Computed values

Task: estimate the DFT (r2SCAN) result for Sr3W2O9 (R-3c).
Answer: ΔEf -2.87 eV/atom

Task: estimate the DFT (r2SCAN) result for CoNi2Cu2 (P-3m1).
Answer: ΔEf 0.03 eV/atom

Task: estimate the DFT (r2SCAN) result for La2Pt4P3 (I-4m2).
Answer: ΔEf -1.27 eV/atom

Q: What does DFT (r2SCAN) give for HfCo4Zn8 (No. 139)?
A: The ΔEf is -0.10 eV/atom.

Task: estimate the r²SCAN+U result for RbU3O9 (No. 65).
Answer: ΔEf -3.17 eV/atom

Q: What does r²SCAN+rVV10 give for Pd4BiSb12 (No. 204)?
A: The ΔEf is -0.18 eV/atom.

Task: estimate the r²SCAN+U result for LiNiSnO4 (No. 74).
Answer: ΔEf -1.67 eV/atom

Q: What does DFT (r2SCAN) give for Mg3Au2Ga (P4/mmm)?
A: The ΔEf is -0.45 eV/atom.

Q: What does r²SCAN+rVV10 give for Ba4GaBi4 (No. 137)?
A: The ΔEf is -0.97 eV/atom.

Q: What does DFT (r2SCAN) give for HfTi2Nb2 (No. 11)?
A: The ΔEf is 0.08 eV/atom.

Q: What does r²SCAN+rVV10 give for Rb3NaAg2Sb2 (No. 6)?
A: The ΔEf is -0.43 eV/atom.

Task: estimate the DFT (r2SCAN) result for La2Pt6ZnP (No. 59).
Answer: ΔEf -1.01 eV/atom

Q: What does DFT (r2SCAN) give for LaHfNbIr2 (I-4m2)?
A: The ΔEf is -0.78 eV/atom.

Task: estimate the DFT (r2SCAN) result for Y2MnNi2 (No. 71).
Answer: ΔEf -0.30 eV/atom

Q: What does DFT (r2SCAN) give for RbCd2F6 (No. 162)?
A: The ΔEf is -2.26 eV/atom.

Q: What does r²SCAN+rVV10 give for C7H8CuIN2O2 (No. 2)?
A: The ΔEf is -0.27 eV/atom.

Q: What does r²SCAN+rVV10 give for RbSrAs (No. 129)?
A: The ΔEf is -0.97 eV/atom.

Q: What does DFT (r2SCAN) give for LaCo4Si4 (I4/m)?
A: The ΔEf is -0.50 eV/atom.

Q: What does DFT (r2SCAN) give for GaRh2O6 (No. 136)?
A: The ΔEf is -1.17 eV/atom.

Q: What does DFT (r2SCAN) give for La3MgC4 (C2/m)?
A: The ΔEf is -0.17 eV/atom.

Task: estimate the DFT (r2SCAN) result for YNi5B2 (Immm).
Answer: ΔEf -0.43 eV/atom

Task: estimate the r²SCAN+rVV10 result for Sc4GeTe4 (No. 12).
Answer: ΔEf -1.34 eV/atom

Task: estimate the DFT (r2SCAN) result for Hf2IrCu (No. 123).
Answer: ΔEf -0.60 eV/atom

Task: estimate the DFT (r2SCAN) result for Mg3Pd2Au2 (No. 12).
Answer: ΔEf -0.57 eV/atom